We ran DFT-r2SCAN on ordered Ba0.25Sr0.75O (No. 221) and found that its mean atomic volume is 18 Å³/atom.